DFT results

r2SCAN predicts that interstitial O near the interface of amorphous HfO2 on amorphous InGaZnO4 (1.6 Å into the amorphous InGaZnO4 from interface 1, bonded to 1 In + 1 O + 1 Zn at charge 0, bonded to 1 Hf + 1 In + 1 Zn at charge -2, Fermi level at the VBM of amorphous InGaZnO4, against O2 molecules) (remark: one site in one model; not checked against measurements) has a ΔH$_f$ (q = 0) of 0.59 eV and a ΔH$_f$ (q = -1) of 1.96 eV.

HSE06 ΔSCF on r2SCAN+rVV10 geometries gives a C atom (bonded to O and 2 C, and to O of the surface) of intact adsorbed acetylacetone (enol) on bare hexagonal La2O3(0001) (coverage 0.83 per nm²) (remark: its lab check passed, but had no case like this; at best metastable, as a reacted form is lower; a little less sure, as it converged slowly) a C 1s binding energy (referenced to the vacuum level of the adsorbate-free surface, calibrated to one measured line) of 292.44 eV.

r2SCAN+rVV10 gives one Pd atom adsorbed on θ-TaN(0001) with NH occupying every site of the next N layer (not reacted with the substrate) (remark: this method missed its lab check; the program warned about an electronic state; the slab's magnetism may be an artefact; an idealized termination) an atomic binding energy to the surface, referenced to the atom in vacuum (positive if bound) of 1.37 eV.

r2SCAN on HSE06 geometries predicts that the (As$_{N}$ + F$_{i}$) complex in gallium(III) nitride (charge 0, spin 1/2, about Cs symmetry, nucleus: As with 1 F at 2.15 Å and 4 Ga at 2.30 to 2.40 Å, part of the defect and with the most spin) (remark: this charge is never the stable one; the isotropic part lacks core polarization; in a test radical the isotropic part was over 25% off the all-electron value) has an isotropic part of the ⁷⁵As hyperfine interaction of 70.5 MHz and a ⁷⁵As anisotropic hyperfine constant b (A∥ = a + 2b) of 163 MHz.

HSE06 on r2SCAN geometries gives ZnTe (F-43m) with Cu on 6.25% of the Zn sites (1.1×10²¹ cm⁻³) (periodic array of neutral dopants, at the undoped r2SCAN+rVV10 lattice, no spin-orbit coupling) (remark: not checked against measurements) a rigid-band Fermi energy measured downward from the valence band edge of the dopant-free host at matched hole density of 0.255 eV and a N(E$_F$) of the undoped host with rigid bands at the same hole concentration of 6.8e+21 per eV per cm³.

r2SCAN on PBEsol geometries predicts that antisite disorder in platinum dialuminide [Fm-3m] (long-range order parameter S = 0.74, with 1 fully ordered and 0 fully disordered) has a N(E$_F$) of 0.36 states/(eV atom) and an excess energy per atom over the defect-free crystal of 0.216 eV atom⁻¹.

r2SCAN + T-matrix and Boltzmann transport predicts that Co on Ga's site in ZnInGaO4 [R3m] (ordered model, neutral, 2 unpaired electrons, 1e20 defects/cm³) (remark: this method missed its lab check; leaves out scattering by the defect's spin or reorientation; the real, disordered material conducts heat much less well) has a lattice contribution to the thermal conductivity in the c direction at room temperature of 17.1 W/m·K.

rev-vdW-DF2 with spin-orbit coupling predicts that a bilayer of GaSe-type Ga2SSe (S-Ga-Ga-Se from the bottom) on GaS in AbbA BccB stacking (site letters run upward, cations lowercase and anions uppercase, layers constrained to equal in-plane lattice constants) (remark: not checked against measurements) has a valence-band maximum (VBM) energy referenced to the upper vacuum level, at a fraction 0.14 of the path from Γ to K of -5.823 eV, a layer 1 contribution to the VBM (layers counted from the bottom) of 48 %, a layer 2 contribution to the VBM (layers counted from the bottom) of 52 %, a conduction band minimum at Γ relative to the top vacuum level of -4.001 eV, a fraction of the CBM state localized on layer 1 from the bottom of 70 % and a fraction of the CBM state localized on layer 2 from the bottom of 30 %.

PBE0-D3(BJ)//ωB97X-D3(BJ) gives the gas-phase insertion SiHCl3 + GeH2 → GeH3SiCl3 (remark: the same calculation in ωB97M-V missed its lab check on activation energies; a lower saddle may exist) a singlet TS enthalpy relative to isolated reactants (T = 298 K) of -31.6 kJ mol⁻¹.

HSE06 on r2SCAN geometries gives an O atom (bonded to 3 Ga; 3.76 Å from the defect) at interstitial H (charge -1; as a hydroxyl; nearest metals Ga at 2.6 Å, In at 2.7 Å, Ga at 2.8 Å, Ga at 2.9 Å and Ga at 3.2 Å) in amorphous In-Ga-O with In:Ga = 1:5 (remark: such values missed their lab check; a learned potential made the glass; metals trap two of the electrons, and in HSE06 such forms are almost never as stable as charge +1; includes a lasting rearrangement of the glass; the sign means little, as η is near 1) a ¹⁷O QCC (C_Q) of 4.58 MHz.

B3LYP-D4/C-PCM gives the third transition state in the aqueous cleavage of the Si-Si bond of Si(OH)3-Si(OH)3 (a cluster model of silicon) by OH⁻ (3 further explicit waters, etchant at 1 mol/L, associative path; at this point: 2 H transfers) a d(Si–Si) for the bond to the leaving group of 3.941 Å and a magnitude of the imaginary frequency ν‡ of 1252 cm⁻¹.

r2SCAN predicts that Sn-doped InAs (F-43m, 6.25% of As sites substituted, 1.1×10²¹ cm⁻³) (r2SCAN+rVV10-optimized lattice of the undoped material, ordered uncharged dopants) (remark: not checked against measurements) has an average linear lattice strain if the cell were allowed to relax of 0.473 %, a relative change in lattice parameter per unit dopant concentration of 4.26 Å^3 and a theoretical strain-only band gap change ΔE$_g$ on doping of -0.078 eV.

TASK predicts that an O vacancy adjacent to the Si(001)/SiO$_2$ interface in model 2 (depth in a-SiO$_2$ = 1.4 Å, relative to interface 1) (remark: one site in one model; shallow levels aren't counted) has a charge state stable for all Fermi levels in the Si band gap of 0.00 e.

RPBE//rev-vdW-DF2 predicts that ligand elimination from Ti(CH$_3$CH(CH$_3$)O)4* to Ti(CH$_3$CH(CH$_3$)O)3* + CH$_3$CH(CH$_3$)O* on the I-covered (4.4 per nm²) Si-terminated (111) face of C54-TiSi$_2$ (cell cross-section 1.82 nm^2) (remark: the surface itself rearranges; the layer rearranges into a higher form than its reference, and a lower one may exist; only an estimate, as no saddle converged; it binds differently on the clean surface) has an E$_{TS}$(covered) − E$_{TS}$(clean), both relative to the gas phase of 1.87 eV.

r2SCAN+rVV10 gives the reaction Sr-O + NH3 → Sr-NH2 + H-O of one molecule with one Sr-O bond in amorphous SrTiO3 (at one 2.61 Å bond picked for a low product, with the attacked Sr bonded to 8 O, and the leaving O to 1 Ti and 3 Sr at angles of 87°, 104° and 159° to the bond) (remark: a learned potential made the glass) a theoretical Γ-point band gap of the cell before the molecule is introduced of 3.64 eV and a theoretical HOMO–LUMO gap of the reactant-complex cell at Γ of 3.48 eV.

PBEsol gives Ti diffusion along the coincidence interface of Ru(0001) with Al-terminated α-Al2O3(0001) (near-coincidence 3:1 cell, rotated through 30°, Al$_2$O$_3$ layer under -1.6% and -1.6% in-plane strain) (remark: the same calculation in r2SCAN missed its lab check; an idealized interface; the cell's two interfaces act on each other across the thin layer) a substitutional titanium energy relative to the most stable titanium state there of 0.00 eV, a relative stability of the Ti_Ru–V_Ru pair (energy above the most stable Ti state there) of 1.10 eV and an energy of the Ti interstitial/interstitialcy relative to the lowest-energy Ti configuration there of 3.07 eV.

HSE06 + a hydrogenic model with r2SCAN's band mass predicts that Bi on Cd's site in zinc-blende CdS [F-43m] (remark: spin-orbit coupling matters here, and is left out) has a (+/0) CTL above the VBM of 2.08 eV and a (+/0) CTL below the CBM of 0.03 eV.

ωB97M-V/SMD//B3LYP-D4 predicts that the first transition state in the aqueous cleavage of the Si-O bond of Si(OH)2-O in the ring Si(OH)2O(SiH2O)2 (a cluster model of strained SiO2) by H2F3⁻ (3 further explicit waters, etchant at 1 mol/L, associative path; at this point: Si-F forms and H transfer) has a bond order (Wiberg) of the Si–O linkage to the departing fragment of 0.69, an intrinsic atomic orbital partial charge on the central silicon atom of 1.91 e, an intrinsic atomic orbital (IAO) charge of the departing oxygen of -1.02 e and a Si-F WBO (bond being formed) of 0.19.

r2SCAN+rVV10 predicts that one H2 molecule in amorphous Hf2Si2O5N2 (at one cell's bottleneck, in a ring of 3 Hf, 2 Si, 1 N and 4 O atoms, centred 1.57 Å from the nearest atom of the undisturbed glass, closest contact H to O 1.69 Å, at the transition state) (remark: a learned potential made the glass; bonds of the glass change) has a harmonic vibrational frequency of the guest's highest mode with the glass atoms frozen of 4210 cm⁻¹, a 2nd highest harmonic eigenfrequency of the guest with the glass immobilised of 1020 cm⁻¹, a harmonic wavenumber ν̃ of the 3rd highest guest mode in a rigid glass matrix of 880 cm⁻¹, a 4th highest harmonic frequency from the guest-only partial Hessian of 760 cm⁻¹ and a 5th highest harmonic frequency from the guest-only partial Hessian of 670 cm⁻¹.

r2SCAN with half a core hole predicts that an O atom (neighbours In at 2.14 Å (which has 6 O), In at 2.16 Å (6 O), In at 2.16 Å (6 O), In at 2.20 Å (6 O)) in glassy In$_2$O$_3$ (quenched structure 5, no defects, broadening of 1 eV, energy axis shifted so the ZnO peak matches experiment) (remark: such values missed their lab check; a learned potential made the glass) has a X-ray absorption onset E$_{onset}$ at the O K edge (0.25 Mb criterion) of 532.09 eV, an O K-edge absorption centroid position in the 528–548 eV window of 538.32 eV, an energy position of peak 1 of 2 in the O K-edge X-ray absorption near-edge structure of 534.2 eV and an E$_{peak}$ (O K-edge XAS, 2nd of 2 peaks) of 539.5 eV.

r2SCAN gives MgZnO$_2$:Ce (space group Pmc2₁) with Ce substituting 12.5% of Zn, [Ce_Zn] = 2.6×10²¹ cm⁻³ (chemically ordered alloy, periodic neutral impurities, r2SCAN lattice of the undoped host) (remark: not checked against measurements; dopant states pin the Fermi level, so the carrier count is an estimate) a spin-orbit correction to the Fermi energy measured from the conduction band minimum of the undoped host with rigid bands at the same electron density of 0.000 eV.

PBEsol (partly with r2SCAN force constants) + T-matrix gives a Ba$_{Si}$ center in 4H-silicon carbide (4H structure, k site of the Si sublattice, defect charge -2) (remark: not checked against measurements; the defect's scattering is probably a little low; a charged defect's resonance can depend on the cell's size; from a small supercell, whose images affect the defect strongly) a lowest resonance frequency of phonon scattering from scattering phase shifts, sharp and broad resonances alike of 2.8 THz.

rev-vdW-DF2 gives HfH(NH2)CpCl2 adsorbed on Hf/N-terminated HfN(100) a minimum bond length from adsorbed-species hafnium to surface nitrogen of 2.40 Å, a shortest bond between an Hf atom of the adsorbate and an Hf atom of the surface of 3.25 Å, a minimum bond length from adsorbed-species chlorine to surface hafnium of 2.55 Å, a minimum bond length from adsorbed-species hydrogen to surface hafnium of 1.96 Å, a minimum bond length from adsorbed-species nitrogen to surface hafnium of 2.22 Å and a longest Hf–C bond in the adsorbed species of 2.58 Å.

r2SCAN gives a Ga atom (bonded to 5 O; 2.84 Å from the defect) at interstitial H (charge -1; as H on metal; nearest metals Ga at 1.7 Å, Ga at 1.9 Å, Ga at 2.8 Å, Ga at 2.9 Å and In at 3.3 Å) in amorphous phase of In-Ga-Zn-O with 3:2:1 cation stoichiometry (remark: not checked against measurements; a learned potential made the glass; usually not the lowest form at this charge; without the cell's charged background, about 0.2 eV higher per unit of positive charge; with the core hole its sign may differ) a Ga 1s binding energy shift in the initial-state approximation, relative to the Ga mean in the pristine film of -0.13 eV and an initial-state Ga 1s core-level binding energy shift relative to the same atom in the defect-free structure of -0.02 eV.